According to HISS, As on Ga's site near the interface of Al2O3 on As-terminated In0.5Ga0.5As(001) (2.2 Å into the In0.5Ga0.5As from interface 2, the lower As-terminated (001) face of In0.5Ga0.5As against Al2O3, at a site bonded to 4 As) (remark: one site in one model; shallow levels aren't counted; includes a wider rearrangement of the stack) has a stable charge state at the VBM of In0.5Ga0.5As of 2 e and a charge state with the lowest formation energy for EF at the CBM of In0.5Ga0.5As of 0.00 e.